DFT results

DFT-r2SCAN gives a Cu interstitial in magnesium sulfide (P4/m) a binding energy of a single interstitial Cu atom of -0.34 eV, a relaxation volume Ω_rel of an interstitial copper atom of -12.2 Å³ and a M_tot(host cell + one Cu atom) − M_tot(host cell) of 1 μ_B.
r²SCAN+rVV10 gives a Cu interstitial in Rb7LiHf22Te48 (P1) a binding energy of a single interstitial Cu atom of 0.14 eV, a relaxation volume Ω_rel of an interstitial copper atom of 4.6 Å³ and a M_tot(host cell + one Cu atom) − M_tot(host cell) of 0.00 μ_B.